Calculated properties

| formula | symmetry | case | theory | remark | result |
|---|---|---|---|---|---|
| delafossite AgInO$_{2}$ | No. 166 | negative charge carriers (e⁻) | HSE06 with spin–orbit coupling | - | Seebeck coefficient at 600 K (doping 1e+18 per cm³) -442 μV/K; Seebeck coefficient at 600 K (doping 1e+19 per cm³) -249 μV/K; Seebeck coefficient at 600 K (doping 1e+20 per cm³) -90 μV/K |
| K4CdAs2 | R-3m | electrons | HSE06 with spin–orbit coupling | - | Seebeck coefficient at 600 K (doping 1e+18 per cm³) -409 μV/K; Seebeck coefficient at 600 K (doping 1e+19 per cm³) -219 μV/K; Seebeck coefficient at 600 K (doping 1e+20 per cm³) -74 μV/K |
| BaSrCaWO$_{6}$ | No. 2 | valence-band holes | HSE06 with spin–orbit coupling | The holes are so heavy that they may hop rather than move in bands, which the calculation assumes | Seebeck coefficient at 600 K (doping 1e+18 per cm³) 857 μV/K; Seebeck coefficient at 600 K (doping 1e+19 per cm³) 659 μV/K; Seebeck coefficient at 600 K (doping 1e+20 per cm³) 460 μV/K; Seebeck coefficient at 600 K (doping 1e+21 per cm³) 262 μV/K |
| BeAs$_{2}$ | No. 15 | valence-band holes | r2SCAN with spin–orbit coupling | The undoped crystal's own electrons and holes change the coefficient by 10 μV/K or more up to 10¹⁸ per cm³ at 600 K and up to 10¹⁹ at 900 K, and the second set's often at heavier doping and lower temperature too. Those values hang on the gap, and on giving electrons and holes the same relaxation time. r2SCAN usually makes a gap too narrow. HSE06 gives these bands a gap of 0.92 eV | Seebeck coefficient at 600 K (doping 1e+18 per cm³) 457 μV/K; Seebeck coefficient at 600 K (doping 1e+19 per cm³) 314 μV/K; Seebeck coefficient at 600 K (doping 1e+20 per cm³) 165 μV/K; Seebeck coefficient at 600 K (doping 1e+21 per cm³) 67 μV/K |